Computed values

Formula	Space group	System	Theory	Result
ordered AlP₀.₄As₀.₆ (112̄0)	R3m	4.0 Å thick film	r2SCAN	average nearest-neighbor distance 2.336 Å; film thickness (nucleus to nucleus) 2.520 Å; shortest interatomic contact 2.280 Å
Ta2NbN3	P-62c	(10-10) surface, 13.5 Å film	r2SCAN	WF 4.5 eV